According to PBE, HfGeO4 (hafnium germanate) (Pmn21, No. 31) has a hole effective mass mh* harmonically averaged over directions of 1.771 m₀.
At the PET-MAD-S 1.6 (machine-learned potential) level, TiNbC2 (P4/mmm) shows a volume per atom of 10.8 A^3/atom.